According to SCAN, FH₄InNa₂O₄ (space group P4/nmm, #129) (remark: doubtful) has a hole effective mass (harmonic mean over directions) of 4.934 m_e.

At the DFT (PBEsol) level, pseudobrookite-type O₅Sc₂Ti (+1.6% biaxial strain in the (001) plane) (remark: doubtful) shows a hole effective mass (harmonic mean over directions) of 1.425 m_e.

At the HSE06+D3 level, thiourea (CH₄N₂S) (space group Pnma, #62) (at 6 GPa) (remark: doubtful) shows a hole effective mass (harmonic mean over directions) of 0.933 m_e.

According to TM, HfNi₂Si₂Ti (space group R3m, #160) (-1% biaxial strain in the (0001) plane) has a hole effective mass (harmonic mean over directions) of 0.891 m_e, a total energy per atom referenced to zero strain of 3.735 meV atom⁻¹ and an average in-plane stress (tensile positive) of -3.525 GPa.

At the DFT-LDA level, C₂N₄O₄S₃ (space group C2/c, #15) (at 1.5 GPa) shows a hole effective mass (harmonic mean over directions) of 1.869 m_e.

At the r2SCAN meta-GGA level, Cs₂CuKRb₂Sb₂ (space group R3̄m, #166) (+2% biaxial strain in the (10-10) plane, other dimensions held) (remark: doubtful) shows a hole effective mass (harmonic mean over directions) of 1.784 m_e.

At the r2SCAN meta-GGA level, MgPb₅Se₃Te₃ (space group P3m1, #156) shows a hole effective mass (harmonic mean over directions) of 0.172 m_e.

According to GFN1-xTB (tight binding), SnGeSi4N8 (space group Pm) has a hole effective mass (harmonic mean over directions) of 2.424 m_e, a Voigt–Reuss–Hill shear modulus of 65.70 GPa, a VRH-averaged elastic modulus E of 170.8 GPa, a polycrystalline Poisson's ratio ν (Hill average) of 0.300 and a Vickers hardness predicted by an empirical model of 9.920 GPa.

According to r²SCAN+rVV10, Cr₂KO₈RbSr (space group R3m, #160) (+1.5% biaxial strain in the (0001) plane) (remark: doubtful) has a hole effective mass (harmonic mean over directions) of 2.841 m_e.

According to r2SCAN meta-GGA, CCl₂Eu₂N₂ (space group C2/m, #12) (remark: doubtful) has a hole effective mass (harmonic mean over directions) of 5.852 m_e.

At the rVV10 level, C₈H₆Cl₂N₂ (space group Pca2₁, #29) shows a hole effective mass (harmonic mean over directions) of 1.623 m_e.

At the GLLB-SC level, Cd₆MgS₈Zn (space group P4̄2m, #111) (at 1 GPa) shows a hole effective mass (harmonic mean over directions) of 0.470 m_e.

At the AM05 level, Al2SSe2 (space group I41md) (at 1 GPa) shows a hole effective mass (harmonic mean over directions) of 0.495 m_e.

According to DFT (PBEsol), TiGeO4 (space group P-4m2) (on the lattice of HfGeO4) (remark: doubtful) has a hole effective mass (harmonic mean over directions) of 1.487 m_e.

At the rVV10 level, C₅H₁₃Cl₃N₂Zn (space group P2₁, #4) (at 8 GPa) (remark: doubtful) shows a hole effective mass (harmonic mean over directions) of 2.070 m_e.

According to SCAN, K4ZnAsP (space group R3m) (remark: doubtful) has a hole effective mass (harmonic mean over directions) of 2.424 m_e.